DFT results

ωB97M-V/SMD//B3LYP-D4 gives the second transition state in the aqueous cleavage of the Si-C bond of Si(OH)2-CH2 in the ring Si(OH)2CH2(SiH2CH2) (a cluster model of SiC or SiCO) by OH⁻ (3 further explicit waters, etchant at 1 mol/L, associative path; at this point: Si-C breaks and H transfer) a Wiberg bond index of the Si–C bond to the leaving group of 0.26, an intrinsic atomic orbital (IAO) charge on the Si center of 1.74 e and an IAO charge q(C) of the leaving atom of -1.23 e.

ωB97M-V/SMD//B3LYP-D4 predicts that the first transition state in the aqueous oxidation of the Si-C bond of Si(OSiH3)2(OH)-CH3 (a cluster model of a low-k organosilicate) by H2O2 with F⁻ (3 further explicit waters, etchant at 1 mol/L, its parts already together, multistep oxidation; at this point: Si-O forms and H transfer) has a Wiberg bond index of the Si–C bond to the leaving group of 0.79, an intrinsic atomic orbital (IAO) charge on the Si center of 1.77 e, an IAO charge q(C) of the leaving atom of -0.92 e and a Wiberg bond index of the forming Si–O bond of 0.31.